Computed values

With DFT-PBEsol, we obtain for NiCu2Sn2 (space group P-6m2, #187) (on the lattice of PdCu2Sn2) a N(E) within ~0.2 eV of EF of 0.333 states/eV per atom.
When V2AlC (211 MAX phase, P63/mmc) is measured, the resistivity is 25 μΩ cm (300 K). With DFT (r2SCAN), we obtain for V2AlC (space group R-3m, #166) a room-temperature resistivity of 46 μΩ-cm.
With hybrid DFT (HSE06), we obtain for chalcopyrite MgGeSb2 a mean atomic volume of 31 Å^3/atom.
Calculations on KRbS (space group P42/mmc, #131) with DFT-PBEsol yield a mean atomic volume of 35 Å^3/atom.